Simulation summary

Compound & Case & Functional & Average bond distance between Hf and the carboxyl O of the ligand [Å] & Average Hf–O distance to the hydroxo ligands [Å] & Mean hafnium–oxygen distance for inner-sphere water ligands [Å] & Number of H-bonds donated by the solute to the outer waters & n$_{HB}$ accepted from outer-shell waters \\
\hline
aqueous [Hf(C5H9NO2)(OH)4(H2O)] & octahedral, singlet, ligand bound by 1 carboxyl O, protonated at amine N; ligand, in any protonation state: L-prolinate & B3LYP-D4/C-PCM with 12 explicit outer waters & 2.244 & 2.053 & 2.325 & 5 & 6 \\